First-principles data

ordered CaHg0.5Zn0.5S2 in R3m, #160
functional: PET-MAD-S 1.6 (machine-learned potential)
ΔH_f: -1.32 eV per atom

BaGa2SeSTe2 in Ama2, #40
functional: r2SCAN meta-GGA
cell volume per atom: 32.4 A^3/atom

LaAuZn2 in R3m, #160
functional: DFT (PBEsol)
ΔH_f: -0.43 eV per atom

MnGaGe in P4/nmm, #129, -2.4% biaxial strain in the (100) plane
functional: rVV10
density of electronic states g(E) within roughly 0.2 eV on either side of the Fermi level: 0.589 states/eV per atom
spin polarization near the Fermi level: -41.46 %
largest atomic spin magnetic moment: 1.824 Bohr magnetons
experimental value: unstrained MnGaGe (Cu2Sb type, P4/nmm): ordered moment 1.66 μB (for Mn, M(I) site)

Cs2P2SO5 in Imm2, -1% biaxial strain in the (001) plane
functional: r2SCAN meta-GGA
remark: without LO-TO splitting
highest-frequency Γ mode without LO–TO splitting: 1257 cm-1

LiTiCu4 in F-43m, #216
functional: HSE06 hybrid DFT
ΔH_f: 0.08 eV per atom

Cd7S4TeSe2 in Cm
functional: SOGGA
electron band mass: 0.08 m_0

ordered MgSe0.25Te0.75 in I-42m, #121, +1.6% biaxial strain in the (001) plane, other dimensions held
functional: evGW@r2SCAN
calculated minimum direct energy gap: 3.901 eV

ordered Cs2HgP0.5As0.5 in P-6m2, #187
functional: r2SCAN meta-GGA
cell volume per atom: 39.6 A^3/atom

Ti4N in Pm-3m, on the lattice of Zr4N
functional: WC
net spin moment: 0.00 μB/atom

WPt2SSe5 in P3m1, #156
functional: MS0
remark: doubtful: it includes the strain energy of another functional's geometry
ΔH_f: -0.28 eV per atom

ordered Mg0.2Zn0.8Se0.4S0.2Te0.4 in Cm, #8
functional: r2SCAN meta-GGA
cell volume per atom: 25.0 A^3/atom

FeCu4S4 in I-42m, #121, +2% uniaxial strain along [001]
functional: DFT (PBEsol)
remark: without LO-TO splitting
highest-frequency Γ mode without LO–TO splitting: 369 cm-1

LaMo2Si2C in P4/mmm, #123
functional: HSE06 hybrid DFT
density of electronic states g(E) within roughly 0.2 eV on either side of the Fermi level: 0.332 states/eV per atom
Voigt–Reuss–Hill shear modulus: 114.8 GPa
E_Hill: 284.9 GPa
stiffness matrix element C11: 411.3 GPa
stiffness matrix element C12: 100.1 GPa
stiffness matrix element C13: 83.94 GPa

Fr3CsPt2H4 in Amm2, #38, +1.5% biaxial strain in the (100) plane
functional: r2SCAN+SOC
cell volume per atom: 28.0 A^3/atom

ZrIr2Cu in P4/mmm, #123
functional: r2SCAN meta-GGA
intrinsic resistivity at 300 K: 23.1 μΩ-cm

Ag2ScF5 in Immm
functional: r2SCAN+D3(BJ)-ATM
remark: without LO-TO splitting
highest-frequency Γ mode without LO–TO splitting: 527 cm-1

TiNb3B4 in Pmm2, #25
functional: HSE06 hybrid DFT
density of electronic states g(E) within roughly 0.2 eV on either side of the Fermi level: 0.233 states/eV per atom
Voigt–Reuss–Hill shear modulus: 222.2 GPa
E_Hill: 523.7 GPa
ν_H: 0.179
polycrystalline longitudinal sound velocity: 9.042 km/s
transverse elastic wave velocity in the polycrystal: 5.656 km/s

RbKAuAs in P2_1/m, #11
functional: r2SCAN meta-GGA
frequency of the lowest Γ-point optical mode (negative values denote imaginary frequencies): 42.93 cm-1

AgNiP in F-43m, #216, on the lattice of CuNiP
functional: LAK
density of electronic states g(E) within roughly 0.2 eV on either side of the Fermi level: 0.526 states/eV per atom
average v_F: 7.147 10⁵ m/s
largest atomic spin magnetic moment: 0.000 Bohr magnetons

VNb4N5 in P-6m2, #187
functional: DFT (PBEsol)
remark: without LO-TO splitting
highest-frequency Γ mode without LO–TO splitting: 628 cm-1

Ti6IrPd in I4/mmm
functional: HSE06 hybrid DFT
density of electronic states g(E) within roughly 0.2 eV on either side of the Fermi level: 0.849 states/eV per atom

ordered InP0.25As0.5Sb0.25 in P-42m, #111
functional: r2SCAN meta-GGA
B_0: 54 GPa

ScAl4P3Se3 in Pmm2, #25
functional: RS-DDH
calculated minimum direct energy gap: 1.521 eV